Calculated properties

With r2SCAN, we obtain for a neutral vacancy on the nitrogen sublattice in Zr$_4$YN$_4$ (space group I4/m) a change in net spin moment caused by a single vacancy of 0.00 μ_B. Calculations on a neutral vacancy on the selenium sublattice in Sc$_2$GeSe (space group R-3m) with r2SCAN+rVV10 yield a change in net spin moment caused by a single vacancy of 1.02 μ_B. Calculations on a neutral vacancy on the nitrogen sublattice in ZrScN$_2$ (space group R-3m) with r2SCAN yield a change in net spin moment caused by a single vacancy of 0.00 μ_B. With r2SCAN, we obtain for a neutral Y vacancy in Y2CoNi5 (space group R3m) a change in net spin moment caused by a single vacancy of 1.82 μ_B. With r2SCAN, we obtain for a neutral vacancy on the strontium sublattice in Ag$_2$Sr$_5$ (space group C2/c) a change in net spin moment caused by a single vacancy of -1.7 μ_B. Calculations on a neutral vacancy on the hafnium sublattice in RhHf$_5$Sb$_2$ (space group I4/mcm) with r2SCAN yield a change in net spin moment caused by a single vacancy of 1.1 μ_B. With r2SCAN, we obtain for a neutral vacancy on the nitrogen sublattice in Zr$_5$Ga$_2$N$_3$ (space group R-3m) a change in net spin moment caused by a single vacancy of 0.00 μ_B. Calculations on a neutral Te vacancy in InSb2Te (space group P4/mmm) with r2SCAN+rVV10 yield a change in net spin moment caused by a single vacancy of 0.00 μ_B. With r2SCAN, we obtain for a neutral vacancy on the oxygen sublattice in HgLa$_3$O$_2$ (space group Immm) a change in net spin moment caused by a single vacancy of 0.00 μ_B. With r2SCAN+rVV10, we obtain for a neutral vacancy on the zinc sublattice in Zn$_4$CdSe$_4$S (space group I-4) a change in net spin moment caused by a single vacancy of 0.00 μ_B. Calculations on a neutral N vacancy in CaTa2N4 (space group Cmcm) with r2SCAN yield a change in net spin moment caused by a single vacancy of 0.00 μ_B. Calculations on a neutral vacancy on the selenium sublattice in In$_3$AsSe$_3$ (space group R3m) with r2SCAN+rVV10 yield a change in net spin moment caused by a single vacancy of 0.00 μ_B. Calculations on a neutral vacancy on the nitrogen sublattice in Si$_2$ON$_2$ (disilicon dinitride oxide) (space group Cmc2$_1$) with r2SCAN yield a change in net spin moment caused by a single vacancy of 1 μ_B. Calculations on a neutral vacancy on the oxygen sublattice in Mn$_4$BiCa$_3$O$_{12}$ (space group Pm) with r2SCAN yield a change in net spin moment caused by a single vacancy of 2 μ_B. With r2SCAN, we obtain for a neutral vacancy on the oxygen sublattice in NiLaO$_3$ (space group R-3c) a change in net spin moment caused by a single vacancy of 2 μ_B. Calculations on a neutral vacancy on the calcium sublattice in Ag$_2$Ca (space group Imma) with r2SCAN yield a change in net spin moment caused by a single vacancy of 0.00 μ_B.